Computed values

When a 2D sheet of Bi4Sb2Te9 (under an in-plane biaxial strain of -1%) is calculated with GGA-PBEsol, the ΔE vs. the undeformed cell is 1.506 meV/atom and the average in-plane stress σ_2D (+ tensile, − compressive) is -0.762 N/m.
When Hf3ZrO8 (space group P-4m2) (-0.75% biaxial strain in the (100) plane) is calculated with GGA-PBEsol, the ΔE vs. the undeformed cell is 1.410 meV/atom and the mean in-plane stress σ_∥ (positive = tensile) is -2.452 GPa.